Computed values

## bare AlN(10-10), recoil ejection of Al from the surface, kick 50° from the outward normal at a random open azimuth to the Al atom, which has 3 Al-N bonds to the surface and lies 0.21 Å below the highest atom, 0.93 nm² cell at 0 K, one trajectory after a recoil of 22.91 eV
r2SCAN molecular dynamics results
Al rise (t = 58.77 fs): 3.51 angstrom
Al rise (t = 75.92 fs): 4.02 angstrom
Al rise (t = 96.04 fs): 4.52 angstrom